trigonal U2N2Te [No. 164], neutral vacancy on the N sublattice (V_{N}), 30 atoms per supercell, pure elements as reference by MACE-MPA-0 (machine-learned potential) => energy of formation 3.7 eV
tetragonal Pt4Ag5 [No. 139], neutral vacancy on the Pt sublattice (V_{Pt}), 27-atom supercell, Ag-rich conditions by r2SCAN+SOC (remark: doubtful: it includes the strain energy of another functional's geometry) => energy of formation 0.9 eV
hexagonal LaNi3Cu2 [No. 191], neutral vacancy on the La sublattice (V_{La}), 36 atoms per supercell, pure elements as reference by r2SCAN+SOC (remark: doubtful: it includes the strain energy of another functional's geometry) => energy of formation 3.9 eV
WMoSTe3 [P3m1], neutral S-on-Te antisite (site 6 of 6), 48-atom cell, from the pure elements by rVV10 => energy of formation -1.2 eV